Relaxed structures from a DFT study of the gas-phase oxidative addition IrCl(CO)3 + CH3OH → IrH(CH3O)Cl(CO)3

They can include metastable forms and fragments. Learned potentials proposed many of the starting structures.

A free molecule (4 C, 1 Cl, 4 H, 1 Ir and 4 O atoms, singlet), relaxed in ωB97X-D3(BJ):
14
pbc="F F F"
Ir 0.785 0.093 -0.239
C -1.879 -0.505 0.962
H -2.295 -0.87 0.004
H -2.152 0.564 1.041
H -2.372 -1.051 1.785
O -0.495 -0.735 1.089
C 0.857 1.568 1.047
O 0.844 2.379 1.829
C 0.51 -1.564 -1.246
O 0.3 -2.538 -1.772
C 2.094 0.822 -1.435
O 2.851 1.264 -2.154
Cl -0.928 1.236 -1.541
H 1.879 -0.665 0.63

A free molecule (4 C, 1 Cl, 4 H, 1 Ir and 4 O atoms, singlet), relaxed in ωB97X-D3(BJ):
14
pbc="F F F"
Ir 0.233 -0.033 -0.671
C -0.979 -0.292 1.995
H -1.944 -0.544 1.519
H -1.19 0.229 2.945
H -0.454 -1.239 2.234
O -0.195 0.565 1.2
C 2.013 -0.24 -0.03
O 3.048 -0.394 0.402
C 0.539 -0.653 -2.464
O 0.67 -1.072 -3.509
C 0.213 2.032 -1.009
O 0.097 3.145 -1.123
Cl -2.059 0.046 -1.222
H 0.009 -1.55 -0.268
